r2SCAN+U predicts that GaFeAg2O4 in P-3m1, trigonal has a bulk modulus B0 of 154 GPa. r2SCAN+U gives Ti11O18 in P1, triclinic an elastic tensor component C44 of 74.9 GPa, an elastic tensor component C55 of 76.1 GPa, an elastic tensor component C66 of 67.5 GPa, an elastic tensor component C14 of -2.1 GPa, an elastic tensor component C15 of -7.5 GPa and an elastic tensor component C16 of 0.6 GPa. r2SCAN+rVV10 predicts that Cs3LaBi2Te6 in C2/m has a computed Eg^dir of 2.22 eV and a computed Eg (with SOC) of 1.41 eV. r²SCAN gives Sc6P2Se3S in C2/m, monoclinic a N(EF) of 0.39 per eV per atom. r²SCAN gives Ru4LaB4 in P42/n, tetragonal a ΔHf of -0.53 eV atom⁻¹. r2SCAN+rVV10 predicts that BaCoSb2 in Cmcm has a nearest-neighbour Co–Sb distance of 2.49 Å and a nearest-neighbour Ba–Sb distance of 3.54 Å. r2SCAN+rVV10 gives CdBe4Te5 in I-4m2 a mh (∥ ab) of 0.51 mₑ and a hole effective mass along the c axis of 0.81 mₑ. r²SCAN predicts that AuSmGe in P63mc, hexagonal has a perceptual lightness L* of 83, an a* coordinate in CIELAB color space of 0.00, a color parameter b* of 12 and a C* of 12.